a free-standing (011) slab of polar orthorhombic (Pca21) Hf0.5Zr0.5O2 with 8 cation layers (polar axis c, Hf and Zr in alternate planes, with 1 × (3 O replaced by 2 N) on each face per 37 Å² cell) was studied in r2SCAN+rVV10 (remark: not checked against measurements), where its effective coordination number CN_eff for cation plane 1, starting from the surface with positive polarization charge equals 4.7, its effective coordination number CN_eff for cation plane 2, starting from the surface with positive polarization charge equals 6.2, its effective coordination number CN_eff for cation plane 3, starting from the surface with positive polarization charge equals 6.8, its effective coordination number CN_eff for cation plane 4, starting from the surface with positive polarization charge equals 6.8, its effective coordination number CN_eff for cation plane 5, starting from the surface with positive polarization charge equals 6.4 and its effective coordination number CN_eff for cation plane 6, starting from the surface with positive polarization charge equals 6.6.

a free-standing (010) film of 6 cation layers cut from antipolar orthorhombic (Pbca) HfO2 (indexed on a 10.0 × 5.2 × 5.0 Å cell, at -3% biaxial strain, bare) was studied in r2SCAN+rVV10 (remark: not checked against measurements), where its effective co-ordination number of cation layer 1, counting inwards from each face and averaging the two equals 5.0, its effective co-ordination number of cation layer 2, counting inwards from each face and averaging the two equals 6.5 and its effective co-ordination number of cation layer 3, counting inwards from each face and averaging the two equals 6.8.

a free-standing (101) slab of polar orthorhombic (Pca21) ZrO2 with 8 cation layers (polar c axis, -1.5% in-plane biaxial strain, 1 OH⁻ on the P+ face and 1 H⁺ on the P− face per 36 Å²) was studied in r2SCAN+rVV10 (remark: not checked against measurements), where its effective coordination number CN_eff for cation plane 1, starting from the surface with positive polarization charge equals 5.2, its effective coordination number CN_eff for cation plane 2, starting from the surface with positive polarization charge equals 6.8, its effective coordination number CN_eff for cation plane 3, starting from the surface with positive polarization charge equals 6.8, its effective coordination number CN_eff for cation plane 4, starting from the surface with positive polarization charge equals 6.7, its effective coordination number CN_eff for cation plane 5, starting from the surface with positive polarization charge equals 6.7 and its effective coordination number CN_eff for cation plane 6, starting from the surface with positive polarization charge equals 6.8.

Within r2SCAN+rVV10, a free-standing (-201) film of 10 cation layers cut from θ (C2/m) Al2O3 (indexed on a 11.8 × 2.9 × 5.6 Å cell, bare) (remark: not checked against measurements) is found to have an effective co-ordination number of cation layer 1, counting inwards from each face and averaging the two of 4.5, an effective co-ordination number of cation layer 2, counting inwards from each face and averaging the two of 4.7, an effective co-ordination number of cation layer 3, counting inwards from each face and averaging the two of 4.9, an effective co-ordination number of cation layer 4, counting inwards from each face and averaging the two of 4.9 and an effective co-ordination number of cation layer 5, counting inwards from each face and averaging the two of 4.9.